Calculated properties

compound & space group & system & theory & remark & result & measured \\
\hline
CrMnFeNi₅ & Immm, no. 71 & - & SOGGA & doubtful & volume 10.7 Å³ per atom & - \\
In₅N₂As₂Sb & Cm, no. 8 & - & SOGGA & - & density of states within about 0.2 eV of the Fermi level 0.124 states/eV per atom & - \\
Ti₃In₃Al₂ & - & (101̄0) surface slab, about 13 Å thick (on the ordered crystal's own axes), with Ga for the outermost Al & HSE & - & density of states within about 0.2 eV of the Fermi level 0.387 states/eV per atom & - \\
Mg₃V₂O₈ & R3̄m, no. 166 & - & HSE & - & computed band gap 4.75 eV & Mg3V2O8 (Cmce): optical gap 3.85 eV (fundamental absorption boundary, optical absorption) \\
SrCa₅Mg₄ & P4/mmm, no. 123 & (110) face, 8.4 Å film & GGA-PBEsol & - & surface energy 0.57 J/m² & - \\
delta-AuSn & - & substitutional Ag on the Au site (Ag_Au), 4.17% Ag & r²SCAN & doubtful & density of states within about 0.4 eV of the Fermi level 0.411 states/eV per atom & - \\
Sr₃Al₂Ge₂ & Immm, no. 71 & (010) face, 9.6 Å film & HSE & - & computed band gap 0.00 eV & - \\
Rb₂IrO₂F₄ & C2/m, no. 12 & - & GGA-PBEsol & - & volume 16.4 Å³ per atom & - \\
W₄Ta₇Mo₅ & P4̄3m, no. 215 & - & r²SCAN & - & density 15.49 g/cm³; mean distance to the nearest neighbour 2.775 Å; lattice constant a 6.432 Å; mean distance from Mo to its 8 nearest neighbours 2.782 Å; mean distance from Ta to its 8 nearest neighbours 2.788 Å & - \\
TiSiO₄ & I4₁md, no. 109 & - & SCAN & doubtful: it includes the strain energy of another functional's geometry & formation energy -3.10 eV per atom & - \\
PdAu3Sn6 & P3m1 & - & r²SCAN & - & density of states within about 0.2 eV of the Fermi level 0.396 states/eV per atom & - \\
Li₃Ba₂NbN₄ & C2/c, no. 15 & (001) face, 14.3 Å film & HSE & - & computed band gap 2.37 eV & - \\